{"formula": "bare, unpassivated (-111) surface of the monoclinic polymorph of HfO2", "case": "surface Hf atom (bonded to 6 O, and to N of the adsorbate; 0.8 Å below the adsorbate-free surface's top heavy atom; one of 2 alike) beside intact adsorbed SiH2(NHtBu)2, adsorbed at an areal density of 0.76/nm²", "xc": "r²SCAN+rVV10", "remark": "at best metastable, as a reacted form is lower", "shortest bond length Hf-O [Å]": 2.02, "longest bond length Hf-O [Å]": 2.36, "bond length Hf-N (to the adsorbate) [Å]": 2.50}